First-principles data

## Sc3O4Br in P4/mmm
optB86b-vdW results
electron effective mass m*: 1.05 m₀

## SbInO3 in Pnma
DFT-PBEsol results
electron effective mass m*: 0.63 m₀

## Si2SeO3 in C2
TM results
electron effective mass m*: 0.41 m₀

## BiLi3S4 in I-42m
PBEsol+D3 results
remark: doubtful
electron effective mass m*: 0.71 m₀

## CuAgRb2Te2 in P-6m2
mBEEF results
electron effective mass m*: 0.10 m₀

## ZrNa2Rb2S3Se in P1
SG4 results
electron effective mass m*: 0.59 m₀

## PbCd2S2Te in P3m1
rSCAN results
electron effective mass m*: 0.30 m₀

## Cd3SbBrCl2 in Pm
TASK results
electron effective mass m*: 0.29 m₀

## PdHfBa2O6 in Fm-3m
rSCAN results
remark: doubtful
electron effective mass m*: 0.42 m₀

## Ga2CaAs2O7 in R32
r²SCAN+rVV10 results
electron effective mass m*: 1.45 m₀

## GaTlMg2Li2O6 in C2
TASK results
electron effective mass m*: 0.41 m₀

## KBa2InBr6 in R3
DFT-r2SCAN results
electron effective mass m*: 1.25 m₀

## K2SeI4 in I4/mmm
r²SCAN+SOC results
electron effective mass m*: 0.49 m₀

## Cd2Mg2CsAs3 in Pmmm
PBEsol+D3(BJ) results
remark: doubtful
electron effective mass m*: 0.09 m₀

## PdCa2H4 in I4/mmm
DFT-HSE06 results
electron effective mass m*: 0.24 m₀

## Sr2ZnCdO2S2 in Cm
BEEF-vdW results
electron effective mass m*: 0.28 m₀